- AuNi4Ti [F-43m, No. 216], at 7.5 GPa: PBEsol cell volume per atom 12 Å³/atom
- Mo5AlTi [Fmm2, No. 42], at 3 GPa: EAM (force field) cell volume per atom 16 Å³/atom